B2 MgSc in Pm-3m, (110) surface, 12.6 Å film; DFT-PBEsol; WF 3.84 eV
alpha-MoSi2 in I4/mmm, (001) surface, 3.9 Å film; DFT-PBEsol; WF 4.43 eV [measured: MoSi2 (I4/mmm): work function = 4.73 eV]
Re₂AlB₂(110) surface in Cmmm, film thickness 8.8 Å; DFT (LDA); WF 5.10 eV
Li₃In(110) surface in Fm-3m, film thickness 4.7 Å; RPBE; WF 3.01 eV
PdNiSi₂(001) surface in P2₁/m, film thickness 11.9 Å; DFT-PBE; WF 4.57 eV
CoFe in Cmmm, (010) surface, 16.1 Å film; RPBE; WF 4.49 eV
WMoGe2Si2 in Amm2, (010) surface, 9.3 Å film; DFT-PBE; WF 4.32 eV
BaNi₂As₂(001) surface in C2/m, film thickness 11.9 Å; DFT-PBEsol; WF 4.06 eV